DFT results

BaSi2 in P4332, Co substituting for Si, 1 in 32 by PBEsol+SOC → total magnetic moment per cell 0.991 μ_B, max. atomic spin moment ms 0.507 μ_B, largest absolute orbital contribution to an atom's magnetic moment 0.043 μ_B
ErH3 in P-3c1, trigonal, neutral hydrogen vacancy (V(H)) (9-fold site), 24-atom host supercell by HSE06 → total magnetic moment per cell 18.99 μ_B, max. atomic spin moment ms 2.988 μ_B
PbSe2 in I4/mcm, tetragonal, carbon dopant on a selenium site (C(Se)), 6.25% C doping by r2SCAN+rVV10 → total magnetic moment per cell 1.926 μ_B, max. atomic spin moment ms 0.558 μ_B
Li4RuH6 in R-3c, neutral Li vacancy (8-fold site), 44-atom cell by GGA-PBEsol → total magnetic moment per cell 1 μ_B, max. atomic spin moment ms 0.234 μ_B